Within r2SCAN, PTeO3F3 in No. 9 is found to have a density of 3.73 g/cm³, an energy above competing phases of -3 meV/atom and a cohesive energy of 4.25 eV/atom. PtBa in No. 62 was studied in r2SCAN, where its density equals 9.35 g/cm³, its energy above competing phases equals 57 meV/atom, its cohesive energy equals 4.70 eV/atom and its states at Fermi level equals 0.06 per eV per atom. NiSbO4 in No. 109 was studied in r²SCAN+U, where its density equals 6.37 g/cm³ and its states at Fermi level equals 0.032 per eV per atom. Within r2SCAN, Rh2Cs2F13 in No. 2 is found to have a density of 4.13 g/cm³, an energy above competing phases of 32 meV/atom and a cohesive energy of 3.33 eV/atom. Sc3AlB4O12 in No. 155 was studied in r2SCAN, where its density equals 3.24 g/cm³, its energy above competing phases equals 201 meV/atom and its cohesive energy equals 6.72 eV/atom. MnAgSe2 in No. 122 was studied in r²SCAN+rVV10, where its density equals 5.42 g/cm³, its energy above competing phases equals 99 meV/atom, its cohesive energy equals 3.45 eV/atom and its states at Fermi level equals 0.39 per eV per atom. Within r2SCAN, antimony(III) oxide in No. 14 is found to have a density of 5.11 g/cm³, an energy above competing phases of 48 meV/atom and a cohesive energy of 4.08 eV/atom. Experimentally, Sb2O3 (phase not stated) has a cohesive energy of 4.14 eV per atom (heats of formation). Experimentally, Sb2O3 (valentinite, Pccn) has a density of 5.67 g/cm³ (listed as specific gravity). Within r²SCAN+rVV10, rubidium hexachloroplatinate in No. 225 is found to have a density of 4.06 g/cm³, an energy above competing phases of -184 meV/atom and a cohesive energy of 3.29 eV/atom. Measurements on it find a density of 3.94 g/cm³ (cubic, 291 K). Within PBEsol, Ba2LiNaF6 in No. 225 is found to have a density of 5.19 g/cm³. BiLiPoBr2 in No. 160 was studied in optB86b-vdW, where its density equals 6.08 g/cm³ and its energy above competing phases equals 36 meV/atom. Within r2SCAN, antimony(V) oxide in No. 15 is found to have a density of 6.65 g/cm³ and a cohesive energy of 4.17 eV/atom. Experimentally, Sb2O5 (C2/c) has a density of 6.7 g/cm³ and a cohesive energy of 4.2 eV per atom. SZO in No. 62 was studied in PBE, where its density equals 5.33 g/cm³, its energy above competing phases equals -34 meV/atom and its cohesive energy equals 6.72 eV/atom. In experiments on it, the density is 5.458 g/cm³ (perovskite, from unit-cell volume).